DFT results

With DFT (r2SCAN), we obtain for orthorhombic Sc2Ni2Al (space group Immm, no. 71) a mean Bader basin volume (Sc) of 11.4 Å³, a mean Bader basin volume (Ni) of 21.7 Å³ and a mean Bader basin volume (Al) of 13.7 Å³.
Calculations on monoclinic La3Au2Sn4 (space group C2/m, no. 12) with DFT (r2SCAN) yield a mean Bader basin volume (La) of 24.4 Å³, a mean Bader basin volume (Au) of 29.6 Å³ and a mean Bader basin volume (Sn) of 30.3 Å³.
With r2SCAN+rVV10, we obtain for tetragonal Rb2PaI2Br4 (space group I4/mmm, no. 139) a mean Bader basin volume (Rb) of 32.1 Å³, a mean Bader basin volume (Pa) of 20.8 Å³, a mean Bader basin volume (I) of 50.9 Å³ and a mean Bader basin volume (Br) of 41.4 Å³.
With DFT (r2SCAN), we obtain for orthorhombic Pa3B2C4 (space group Immm, no. 71) a mean Bader basin volume (Pa) of 17.6 Å³, a mean Bader basin volume (B) of 5.6 Å³ and a mean Bader basin volume (C) of 12.9 Å³.
Calculations on triclinic K4Bi2O5 (space group P-1, no. 2) with DFT (r2SCAN) yield a mean Bader basin volume (K) of 20.3 Å³, a mean Bader basin volume (Bi) of 27.4 Å³ and a mean Bader basin volume (O) of 18.2 Å³.
With DFT (r2SCAN), we obtain for cubic Ho4NiGa12 (space group Im-3m, no. 229) a mean Bader basin volume (Ho) of 16.1 Å³, a mean Bader basin volume (Ni) of 15.0 Å³ and a mean Bader basin volume (Ga) of 18.8 Å³.
Calculations on Y5Sn3P (space group P63/mcm) with DFT (r2SCAN) yield a mean Bader basin volume (Y) of 17.5 Å³, a mean Bader basin volume (Sn) of 42.3 Å³ and a mean Bader basin volume (P) of 26.9 Å³.
Calculations on Rb2NaPuCl6 (space group P21/c) with r2SCAN+U yield a mean Bader basin volume (Rb) of 29.2 Å³, a mean Bader basin volume (Na) of 9.2 Å³, a mean Bader basin volume (Pu) of 20.2 Å³ and a mean Bader basin volume (Cl) of 36.3 Å³.
Calculations on LiC3O3N3H3Cl (space group R3m) with r2SCAN+rVV10 yield a mean Bader basin volume (Li) of 3.2 Å³, a mean Bader basin volume (C) of 4.0 Å³, a mean Bader basin volume (O) of 19.7 Å³, a mean Bader basin volume (N) of 13.8 Å³, a mean Bader basin volume (H) of 2.5 Å³ and a mean Bader basin volume (Cl) of 34.3 Å³.
With DFT (r2SCAN), we obtain for Tb11Pd4In9 (space group Cmmm) a mean Bader basin volume (Tb) of 19.2 Å³, a mean Bader basin volume (Pd) of 25.0 Å³ and a mean Bader basin volume (In) of 31.0 Å³.
With DFT (r2SCAN), we obtain for Co2PdPt6 (space group C2/m) a mean Bader basin volume (Co) of 10.0 Å³, a mean Bader basin volume (Pd) of 14.1 Å³ and a mean Bader basin volume (Pt) of 16.1 Å³.
Calculations on Rb2B2Se7 (space group C2/c) with r2SCAN+rVV10 yield a mean Bader basin volume (Rb) of 28.4 Å³, a mean Bader basin volume (B) of 6.4 Å³ and a mean Bader basin volume (Se) of 33.0 Å³.